Calculated properties

Calculations on Fe2SbO5 (space group I41/amd) with PBEsol yield a net magnetization of 0.00 μB per atom.